Computed values

r2SCAN with HSE06 band edges predicts that an O interstitial (O(i)) in KErO2 in R-3m, no. 166 (remark: 4f levels left out) has a (2+/+) CTL above the VBM of 0.33 eV, a (2+/+) CTL below the CBM of 5.31 eV, a (+/0) CTL above the VBM of 0.99 eV, a donor ionization energy (+/0) of 4.65 eV, an acceptor ionization energy (0/-) of 3.23 eV and a (0/-) CTL below the CBM of 2.41 eV. HSE06 hybrid DFT gives an Ag monovacancy (V(Ag)) in Ag2Ga2TeSe3 in C2, no. 5 an acceptor ionization energy (0/-) of 0.04 eV and a (0/-) CTL below the CBM of 1.33 eV. HSE06 hybrid DFT predicts that an O monovacancy (v(O)) in gurimite (Ba3V2O8) (site 6c at 0 0 0.33) (remark: further charges may be stable) has a (2+/+) CTL above the VBM of 3.20 eV, a (2+/+) CTL below the CBM of 2.19 eV, a (+/0) CTL above the VBM of 3.74 eV and a donor ionization energy (+/0) of 1.64 eV. HSE06 hybrid DFT gives the Be-vacancy pair (Be(B)–V(N)) in c-BN a (2+/+) CTL above the VBM of 1.03 eV, a (2+/+) CTL below the CBM of 4.77 eV, a (+/0) CTL above the VBM of 1.19 eV, a donor ionization energy (+/0) of 4.61 eV, an acceptor ionization energy (0/-) of 5.19 eV and a (0/-) CTL below the CBM of 0.60 eV. HSE06 hybrid DFT predicts that a Ga monovacancy (V(Ga)) in MgGa2GeN4 in I-42m, no. 121 has a (2-/3-) CTL above the VBM of 2.62 eV and a (2-/3-) CTL below the CBM of 0.81 eV. HSE06 hybrid DFT predicts that a lattice vacancy (V(C)) in diamond (C) has a (-/2-) CTL above the VBM of 4.88 eV and a (-/2-) CTL below the CBM of 0.43 eV. r2SCAN+rVV10 with HSE06 band edges gives Se vacancy in In2Se2S in I41md a (2+/0) CTL above the VBM of 0.69 eV, a (2+/0) CTL below the CBM of 1.66 eV, an acceptor ionization energy (0/-) of 1.99 eV, a (0/-) CTL below the CBM of 0.36 eV, a (-/2-) CTL above the VBM of 2.08 eV and a (-/2-) CTL below the CBM of 0.27 eV. r2SCAN with HSE06 band edges predicts that a Ge monovacancy (V(Ge)) in Li2CaGeO4 in I-42m, no. 121 (remark: further charges may be stable) has a (3+/2+) CTL above the VBM of 0.22 eV, a (3+/2+) CTL below the CBM of 5.95 eV, a (2+/+) CTL above the VBM of 1.59 eV, a (2+/+) CTL below the CBM of 4.59 eV, a (+/0) CTL above the VBM of 2.36 eV and a donor ionization energy (+/0) of 3.81 eV.